Computed values

Ca4LuO10B3 (Cm), holes
functional: r²SCAN + SOC
remark: The holes are so heavy that they may hop rather than move in bands, which the calculation assumes
max. power factor/τ (T = 300 K): 7.6 ×10¹⁰ W/(m K² s)
max. power factor/τ (T = 600 K): 7.5 ×10¹⁰ W/(m K² s)
max. power factor/τ (T = 900 K): 7.4 ×10¹⁰ W/(m K² s)

K4SiO4 (P2_1/c), holes
functional: HSE06 + SOC
remark: The holes are so heavy that they may hop rather than move in bands, which the calculation assumes
max. power factor/τ (T = 300 K): 3.7 ×10¹⁰ W/(m K² s)
max. power factor/τ (T = 600 K): 3.2 ×10¹⁰ W/(m K² s)
max. power factor/τ (T = 900 K): 2.6 ×10¹⁰ W/(m K² s)

In2Sr3P4 (Pnnm), electrons
functional: HSE06 + SOC
highest power factor normalised by the relaxation time at room temperature with a Seebeck coefficient of magnitude no less than 100 microvolts per K: 2.4 ×10¹⁰ W/(m K² s)

beta-GeSe2 (P2_1/c), holes
functional: HSE06
max. power factor/τ (T = 300 K): 7.4 ×10¹⁰ W/(m K² s)
max. power factor/τ (T = 600 K): 9.9 ×10¹⁰ W/(m K² s)
max. power factor/τ (T = 900 K): 10 ×10¹⁰ W/(m K² s)

RbSrPO4 (Pnma), electrons
functional: r²SCAN + SOC
max. power factor/τ (T = 300 K): 2.8 ×10¹⁰ W/(m K² s)
max. power factor/τ (T = 600 K): 7.7 ×10¹⁰ W/(m K² s)
max. power factor/τ (T = 900 K): 14 ×10¹⁰ W/(m K² s)

β-Zn2BaAs2, electrons
functional: HSE06 + SOC
highest power factor normalised by the relaxation time at 900 K with a Seebeck coefficient of magnitude no less than 100 microvolts per K: 15 ×10¹⁰ W/(m K² s)

Ga3O7P (R3m), holes
functional: HSE06 + SOC
max. power factor/τ (T = 300 K): 25 ×10¹⁰ W/(m K² s)
max. power factor/τ (T = 600 K): 39 ×10¹⁰ W/(m K² s)
max. power factor/τ (T = 900 K): 40 ×10¹⁰ W/(m K² s)

TlSe-type InTlTe2, holes
functional: r²SCAN + SOC
remark: The undoped crystal's own electrons and holes change the coefficient by 10 μV/K or more up to 10¹⁸ per cm³ at 600 K and up to 10¹⁹ at 900 K, and the second set's often at heavier doping and lower temperature too. Those values hang on the gap, and on giving electrons and holes the same relaxation time. r2SCAN usually makes a gap too narrow. HSE06 gives these bands a gap of 0.84 eV
max. power factor/τ (T = 300 K): 3.8 ×10¹⁰ W/(m K² s)
max. power factor/τ (T = 600 K): 9.9 ×10¹⁰ W/(m K² s)
max. power factor/τ (T = 900 K): 18 ×10¹⁰ W/(m K² s)

Rb3B12H12Cl (R-3m), electrons
functional: HSE06 + SOC
highest power factor normalised by the relaxation time at 600 K with a Seebeck coefficient of magnitude no less than 100 microvolts per K: 7.7 ×10¹⁰ W/(m K² s)
highest power factor normalised by the relaxation time at 900 K with a Seebeck coefficient of magnitude no less than 100 microvolts per K: 16 ×10¹⁰ W/(m K² s)

orthorhombic perovskite CaKF3, electrons
functional: r²SCAN + SOC
max. power factor/τ (T = 300 K): 3.2 ×10¹⁰ W/(m K² s)
max. power factor/τ (T = 600 K): 8.8 ×10¹⁰ W/(m K² s)
max. power factor/τ (T = 900 K): 16 ×10¹⁰ W/(m K² s)

cubic antiperovskite SnCa3O, holes
functional: HSE06 + SOC
highest power factor normalised by the relaxation time at room temperature with a Seebeck coefficient of magnitude no less than 100 microvolts per K: 2.9 ×10¹⁰ W/(m K² s)
highest power factor normalised by the relaxation time at 600 K with a Seebeck coefficient of magnitude no less than 100 microvolts per K: 9.6 ×10¹⁰ W/(m K² s)
highest power factor normalised by the relaxation time at 900 K with a Seebeck coefficient of magnitude no less than 100 microvolts per K: 24 ×10¹⁰ W/(m K² s)

NaLa2C3O9F (P-6m2), holes
functional: r²SCAN + SOC
max. power factor/τ (T = 300 K): 6.5 ×10¹⁰ W/(m K² s)
max. power factor/τ (T = 600 K): 12 ×10¹⁰ W/(m K² s)
max. power factor/τ (T = 900 K): 16 ×10¹⁰ W/(m K² s)

SrPO3F (P2_1/c), electrons
functional: HSE06 + SOC
max. power factor/τ (T = 300 K): 2.9 ×10¹⁰ W/(m K² s)
max. power factor/τ (T = 600 K): 8.1 ×10¹⁰ W/(m K² s)
max. power factor/τ (T = 900 K): 15 ×10¹⁰ W/(m K² s)

buetschliite (K2CaC2O6), holes
functional: r²SCAN + SOC
max. power factor/τ (T = 300 K): 9.1 ×10¹⁰ W/(m K² s)
max. power factor/τ (T = 600 K): 23 ×10¹⁰ W/(m K² s)
max. power factor/τ (T = 900 K): 30 ×10¹⁰ W/(m K² s)

CuLaO2 (P6_3/mmc), electrons
functional: r²SCAN + SOC
max. power factor/τ (T = 300 K): 20 ×10¹⁰ W/(m K² s)
max. power factor/τ (T = 600 K): 47 ×10¹⁰ W/(m K² s)
max. power factor/τ (T = 900 K): 66 ×10¹⁰ W/(m K² s)

Hg2MgSe3 (Imm2), holes
functional: HSE06 + SOC
highest power factor normalised by the relaxation time at room temperature with a Seebeck coefficient of magnitude no less than 100 microvolts per K: 7.4 ×10¹⁰ W/(m K² s)

CaIn2P2 (R-3m), electrons
functional: HSE06 + SOC
max. power factor/τ (T = 300 K): 18 ×10¹⁰ W/(m K² s)
max. power factor/τ (T = 600 K): 50 ×10¹⁰ W/(m K² s)
max. power factor/τ (T = 900 K): 85 ×10¹⁰ W/(m K² s)

Al2CuAsSe2 (I-4m2), electrons
functional: HSE06 + SOC
max. power factor/τ (T = 300 K): 3.9 ×10¹⁰ W/(m K² s)
max. power factor/τ (T = 600 K): 15 ×10¹⁰ W/(m K² s)
max. power factor/τ (T = 900 K): 35 ×10¹⁰ W/(m K² s)

AlScSe3 (Ama2), electrons
functional: HSE06 + SOC
highest power factor normalised by the relaxation time at room temperature with a Seebeck coefficient of magnitude no less than 100 microvolts per K: 9.1 ×10¹⁰ W/(m K² s)

stibnite Sb2S3 (Pnma), holes
functional: r²SCAN + SOC
max. power factor/τ (T = 300 K): 11 ×10¹⁰ W/(m K² s)
max. power factor/τ (T = 600 K): 25 ×10¹⁰ W/(m K² s)
max. power factor/τ (T = 900 K): 38 ×10¹⁰ W/(m K² s)

SrSiF6 (R-3m), electrons
functional: r²SCAN + SOC
max. power factor/τ (T = 300 K): 3.0 ×10¹⁰ W/(m K² s)
max. power factor/τ (T = 600 K): 8.3 ×10¹⁰ W/(m K² s)
max. power factor/τ (T = 900 K): 15 ×10¹⁰ W/(m K² s)

TlIO4 (I41/a), electrons
functional: HSE06 + SOC
max. power factor/τ (T = 300 K): 13 ×10¹⁰ W/(m K² s)
max. power factor/τ (T = 600 K): 32 ×10¹⁰ W/(m K² s)
max. power factor/τ (T = 900 K): 43 ×10¹⁰ W/(m K² s)

Sn2TlBr5 (I4/mcm), electrons
functional: HSE06 + SOC
max. power factor/τ (T = 300 K): 7.4 ×10¹⁰ W/(m K² s)
max. power factor/τ (T = 600 K): 19 ×10¹⁰ W/(m K² s)
max. power factor/τ (T = 900 K): 33 ×10¹⁰ W/(m K² s)

Rh3ZrB (Pm-3m), electrons
functional: HSE06 + SOC
max. power factor/τ (T = 300 K): 2.2 ×10¹⁰ W/(m K² s)
max. power factor/τ (T = 600 K): 8.0 ×10¹⁰ W/(m K² s)
max. power factor/τ (T = 900 K): 19 ×10¹⁰ W/(m K² s)